Simulation summary

We ran GGA-PBE on LiMn2N2F2 (space group Cm) (+1% biaxial strain in the (001) plane) (remark: not the ground state; doubtful) and found that its calculated energy band gap is 0.23 eV.
We ran HSE06@PBE on a 2D sheet of Pt₂Hf₂Se₃S₅ and found that its calculated energy band gap is 1.57 eV.
We ran GFN1-xTB (tight binding) on SnSiGe₂ (space group Pmm2) (at 4 gigapascals) (remark: without LO-TO splitting) and found that its ω_max(Γ) is 369 cm^-1.
We ran r²SCAN on the tin germanide SnGe₃ (space group Cmcm) and found that its frequency of the lowest Γ-point optical mode (negative values denote imaginary frequencies) is 45.94 cm^-1.